formula & symmetry & method & remark & result \\
\hline
PtBi2 (platinum dibismuthide) & Pbca & r2SCAN+rVV10 & - & mean Bader basin volume V_Bader of Pt 24.1 Å³; mean Bader basin volume V_Bader of Bi 26.8 Å³ \\
ThTe2Cl2 & C2/m & r2SCAN+rVV10 & - & total DOS at the Fermi energy calculated with SOC 0.20 per eV per atom \\
BeCu2SiSe4 & I-42m & r2SCAN shifted to the HSE06 gap & - & ordinary refractive index at 589 nm 2.93; RI at 589 nm (along c) 3.09 \\
Sc6GeTe2Se3 & C2/m & r2SCAN & - & unscreened intraband plasma energy 3.10 eV; lowest unscreened intraband plasma energy over electric-field directions 2.91 eV; position of the lowest plasmon resonance 17.50 eV; fraction of incident sunlight absorbed by an opaque specimen 58 %; visible light transmittance of a 10 nm film 49 %; width of the energy range where the principal components of Re ε differ in sign 0.00 eV \\
cobalt manganese selenide Co4MnSe8 & F-43m & r2SCAN & metallic, and in good metals electrons carry most of the heat & B/G ratio 2.23; speed of sound (longitudinal) 4.21 km/s; transverse speed of sound 2.23 km/s; mean acoustic wave velocity 2.49 km/s; characteristic Debye temperature Θ 276 K; minimum lattice thermal conductivity 0.67 W/(m·K) \\
samarium nickel germanide SmNiGe2 & Cmcm & r2SCAN & - & volume per atom 18.1 Å³ per atom \\
LiRa2AmO6 & Fm-3m & r2SCAN & - & volume per atom 15.3 Å³ per atom \\
silver copper mercury fluoride AgCuHg2F8 & P-1 & r2SCAN & - & volume per atom 13.8 Å³ per atom \\
rubidium protactinium uranium arsenide Rb3Pa2UAs6 & C2/m & r2SCAN+rVV10 & - & effective density of states for holes at T = 300 K 2.2e+20 per cm³; energy offset ΔE to the next same-spin valence band 0.12 eV; ΔE to VB top of opposite spin 0.09 eV \\
intermetallic Sr2Au2Ga & C2/m & r2SCAN & - & width of the energy range where the principal components of Re ε differ in sign 0.00 eV; average interband ε₂ between 800 and 2500 nm 33 \\
intermetallic Ru2Sn3 & P-4c2 & r2SCAN & - & B0 140 GPa \\
magnesium ruthenium silicide MgRuSi & Pnma & r2SCAN & - & worst-axis resistivity scaling figure of merit ρ0 × λ 22.7 ×10⁻¹⁶ Ω m² \\
BaMnP2S8 & P-3 & r2SCAN & - & electron effective mass for density of states calculations 3.7 m_e; NC (300 K) 1.8e+20 per cm³; energy separation to the next conduction band of the same spin 0.20 eV; energy offset to the CBM of the other spin channel 0.68 eV; hole effective mass 1.3 m_e; density of states effective mass of holes 1.5 m_e \\
Sr2ThS4 & Pbam & r2SCAN+rVV10 & - & dNN(Th–S) 2.74 Å; dNN(Sr–S) 2.98 Å \\
PaTe2Cl2 & C2/m & r2SCAN+rVV10 & - & mean net atomic charge of Pa from Bader analysis 2.15 e; mean net atomic charge of Te from Bader analysis -0.41 e; mean net atomic charge of Cl from Bader analysis -0.66 e \\
ordered W0.5Mo0.5B & I-4m2 & r2SCAN & - & total DOS at the Fermi energy calculated with SOC 0.30 per eV per atom \\